First-principles data

GGA-PBE run on Ge2HfTiO6 in Pmm2 finished: formation energy from the elements = -2.27 eV per atom
r2SCAN+rVV10 run on InGaAsSb in Pmm2 (remark: doubtful: it includes the strain energy of another functional's geometry) finished: formation energy from the elements = -0.24 eV per atom
optB88-vdW run on CsRbHfF6 in P3m1 (remark: doubtful: it includes the strain energy of another functional's geometry) finished: formation energy from the elements = -3.69 eV per atom
r²SCAN run on ScAlN2 in I4_1/amd (remark: doubtful: it includes the strain energy of another functional's geometry) finished: formation energy from the elements = -1.72 eV per atom
GGA-PBE run on CaPbZr2O6 in P4/mmm (remark: doubtful: it includes the strain energy of another functional's geometry) finished: formation energy from the elements = -2.80 eV per atom
SevenNet-l3i5+D3(BJ) (machine-learned potential) run on InGaSe2 in R3m finished: formation energy from the elements = -0.50 eV per atom
PBE+D3(BJ) run on WMoP2Cl2 in P-6m2 finished: formation energy from the elements = -0.05 eV per atom
r²SCAN run on ZrTi3O8 in P2/m (remark: doubtful: it includes the strain energy of another functional's geometry) finished: formation energy from the elements = -3.40 eV per atom
r²SCAN run on MoGeC2 in P3m1 finished: formation energy from the elements = 0.46 eV per atom
PET-OMAD-S (machine-learned potential) run on Na2PbPBr in Cmmm finished: formation energy from the elements = -0.45 eV per atom
PET-OMat-S (machine-learned potential) run on HfCrN2 in P4/mmm finished: formation energy from the elements = -1.12 eV per atom
GGA-PBE run on TiSiC2 in P3m1 finished: formation energy from the elements = -0.18 eV per atom